MS-PBEl run on LaScIn in #129, (001) face, film thickness 7.8 Å finished: work function φ = 2.37 eV
HSE06 run on Sc3Ir2Zn in P4/mmm, (101) surface, 12.1 Å film finished: work function φ = 3.77 eV
r2SCAN+SOC run on TiPt₂Al in #123, (110) face, film thickness 8.0 Å finished: work function φ = 4.59 eV
vdW-DF-cx run on FePd₂Zn, (110)-oriented film, roughly 8 angstroms thick finished: work function φ = 4.44 eV
PBEsol run on TiGa in I41/amd, (001) surface, 19.2 Å film finished: work function φ = 3.73 eV
PBEsol run on Mn₅Fe₂Ni₃ in #123, (110) face, film thickness 8.1 Å (remark: doubtful) finished: work function φ = 4.74 eV
HSE06 run on Ru₃GeSi₂ in #123, (110) face, film thickness 4.2 Å finished: work function φ = 4.71 eV
PBEsol run on Ru₂Ni in #63, (001) face, film thickness 4.2 Å finished: work function φ = 5.18 eV